First-principles data

## m-zirconia, pair made of substitutional La on the Zr site and substitutional N on the O site, charge -1, spin 1/2, on the O site with 4 Zr at a mean 2.21 Å, about C1 symmetry, nucleus: N with 3 Zr at 2.19 to 2.28 Å and 1 La at 2.44 Å, part of the defect and with the most spin
HSE06 hybrid DFT results
remark: this charge is never the stable one
p contribution to the site's PAW-sphere spin magnetisation: 0.522 electrons

## rutile tin dioxide, substitutional Ca on the Sn site, charge +1, spin 3/2, about Cs symmetry, nucleus: Ca with 6 O at 2.16 to 2.36 Å, part of the defect, 2.29 Å from the atom with the most spin
PBEsol on HSE06 geometries results
remark: the ground state is unsure; not a gapped ground state in this method; the isotropic part lacks core polarization
a_iso for calcium-43: 1.98 MHz
anisotropic ⁴³Ca hyperfine constant b (A∥ = a + 2b): -0.04 MHz